Calculated properties

Formula  Case  Functional  Remark  Result
amorphous SiO2 with 4.1 OH/nm²  reaction O-H* + RuO4 → O-RuO3(OH)* at a full inhibitor layer of butanoic acid (bound by nPrCOOH + OH* → C4H7O2* + H2O; 3.4 per nm²), 10 Pa gas pressure, 1.45 nm² cell  transition-state theory on optB88-vdW//r²SCAN+rVV10  not checked against measurements; an unconfirmed saddle; one patch of a glass that a learned potential made; the product can fall back, so it assumes a further step that takes 1 s; the slab has a lower form; with estimated vibrations  log10 of the site-normalised net rate (s⁻¹) at 150 °C, parallel reactions not considered -27.5; log10 of the site-normalised net rate (s⁻¹) at 250 °C, parallel reactions not considered -24.6; log10 of the site-normalised net rate (s⁻¹) at 350 °C, parallel reactions not considered -22.6
amorphous Si3N4 with 4.3 NH2 and 4.3 NH per nm²  reaction N-H* + MoCp2H2 → N-MoH2(C5H5)* + CpH (MoCp2H2 = bis(cyclopentadienyl)dihydridomolybdenum) at a full inhibitor layer of acetylacetone (enol) (bound by Hacac + NH2* → C5H7O2* + NH3; 3.4 per nm²), 1.16 nm² cell, gas at 10 Pa  transition-state theory on rev-vdW-DF2//r²SCAN+rVV10  not checked against measurements; a structure isn't fully relaxed; from a constrained structure, not a true saddle; its edge-sharing tetrahedra may be unusually reactive; one patch of a glass that a learned potential made; the final products' energy is unknown; the slab has a lower form; with estimated vibrations  log10 of the site-normalised net rate (s⁻¹) at 150 °C, parallel reactions not considered -87.1; log10 of the site-normalised net rate (s⁻¹) at 250 °C, parallel reactions not considered -70.7; log10 of the site-normalised net rate (s⁻¹) at 350 °C, parallel reactions not considered -59.6
bare Ru(0001)  reaction [C5HF6O2]* + HfCl4 → Cl* + [C5HF6O2]HfCl3* at a full inhibitor layer of hexafluoroacetylacetone (enol) (bound by Hhfac → C5HO2F6* + ½ H2; 2.5 per nm²), 1.57 nm² cell, gas at 10 Pa  transition-state theory on optB88-vdW//r²SCAN+rVV10  not checked against measurements; from a constrained structure, not a true saddle; the product can fall back, so it assumes a further step that takes 1 s; the top may be a constrained point on the way into the layer; with estimated vibrations  log10 of the site-normalised net rate (s⁻¹) at 150 °C, parallel reactions not considered -9.8; log10 of the site-normalised net rate (s⁻¹) at 250 °C, parallel reactions not considered -10.5; log10 of the site-normalised net rate (s⁻¹) at 350 °C, parallel reactions not considered -10.9
amorphous HfO2 with 6.7 OH/nm²  reaction O-H* + InMe3 → O-InMe2* + CH4 (InMe3 = trimethylindium), 10 Pa gas pressure, 1.19 nm² cell  transition-state theory on r²SCAN+rVV10  this method missed its lab check on sticking probabilities; one patch of a glass that a learned potential made  log10 of the site-normalised net rate (s⁻¹) at 150 °C, parallel reactions not considered 4.3; log10 of the site-normalised net rate (s⁻¹) at 250 °C, parallel reactions not considered 4.3; log10 of the site-normalised net rate (s⁻¹) at 350 °C, parallel reactions not considered 4.2; log10 of the site-normalised net rate (s⁻¹) at 450 °C, parallel reactions not considered 3.9
amorphous Al2O3 with 7.2 OH/nm²  reaction Mo(CO)6 → Mo(CO)5* + CO at a full inhibitor layer of HCOOH (bound by HCOOH + OH* → CHO2* + H2O; 4.5 per nm²), 10 Pa gas pressure, 1.11 nm² cell  transition-state theory on rev-vdW-DF2//r²SCAN+rVV10  not checked against measurements; from a constrained structure, not a true saddle; one patch of a glass that a learned potential made; the slab has a lower form; with estimated vibrations  log10 of the site-normalised net rate (s⁻¹) at 150 °C, parallel reactions not considered -25.8; log10 of the site-normalised net rate (s⁻¹) at 250 °C, parallel reactions not considered -20.8; log10 of the site-normalised net rate (s⁻¹) at 350 °C, parallel reactions not considered -17.5
TiN(100) (clean surface)  reaction [C5H9O2]* + MoO2Cl2 → Cl* + [C5H9O2]MoO2Cl* at a full inhibitor layer of pivalic acid (bound by tBuCOOH → C5H9O2* + ½ H2; 3.9 per nm²), 10 Pa gas pressure, 1.78 nm² cell  transition-state theory on r²SCAN+rVV10  not checked against measurements; from a constrained structure, not a true saddle; its electronic state is in doubt; the adsorbed precursor is ionized, so this holds only at about one per cell; the final products' energy is unknown; the reference layer relaxed to a lower form; with estimated vibrations  log10 of the site-normalised net rate (s⁻¹) at 250 °C, parallel reactions not considered -26.4; log10 of the site-normalised net rate (s⁻¹) at 400 °C, parallel reactions not considered -21.0; log10 of the site-normalised net rate (s⁻¹) at 550 °C, parallel reactions not considered -17.5
pristine W(110)  reaction HfCp(NMe2)3 → C11H22HfN3* + H* (by C-H scission; HfCp(NMe2)3 = (cyclopentadienyl)tris(dimethylamido)hafnium) at a full inhibitor layer of 2,2,6,6-tetramethyl-3,5-heptanedione (enol) (bound by Hthd → C11H19O2* + ½ H2; 1.3 per nm²), less one molecule per cell,, 10 Pa gas pressure, 1.48 nm² cell  transition-state theory on rev-vdW-DF2//r²SCAN+rVV10  not checked against measurements; with estimated vibrations  log10 of the site-normalised net rate (s⁻¹) at 150 °C, parallel reactions not considered 4.1; log10 of the site-normalised net rate (s⁻¹) at 250 °C, parallel reactions not considered 4.1; log10 of the site-normalised net rate (s⁻¹) at 350 °C, parallel reactions not considered 4.0